Computed values

Task: estimate the r2SCAN meta-GGA result for A15 Nb3Ir.
Answer: density of states within about 0.4 eV of the Fermi level 0.667 states/eV per atom

Q: What does DFT (PBE) give for rhombohedral MoSi4C5 in No. 160 (remark: doubtful: the average over energy may be far from the value at the Fermi level itself, and can even change the other way)?
A: The density of states within about 0.4 eV of the Fermi level is 0.188 states/eV per atom.

Q: What does rev-vdW-DF2 give for a neutral P vacancy in Au2PbP2 in Cmcm (30-atom cell)?
A: The density of states within about 0.4 eV of the Fermi level is 0.309 states/eV per atom.

Task: estimate the r2SCAN meta-GGA result for a neutral vacancy on the W sublattice (V(W)) in hexagonal NbWSe4 in No. 187 (24-atom supercell) (remark: doubtful).
Answer: density of states within about 0.4 eV of the Fermi level 0.714 states/eV per atom